TbTi2Ga4 (I4/mmm), (101) surface, 4.2 Å film
functional: r2SCAN
net magnetic moment: 1.2 μB per atom

CaP3 (C2/m)
functional: LDA
density of states within about 0.2 eV of the Fermi level: 0.040 states/eV per atom

Pb2SeTe (Pmm2), neutral Se vacancy, relative to the pure elements, supercell of 32 atoms
functional: PBEsol
formation energy: 2.2 eV

SnGeSb4Te8 (Pm), neutral Sb vacancy (site 2 of 4), relative to the pure elements, supercell of 28 atoms
functional: rVV10
formation energy: 0.8 eV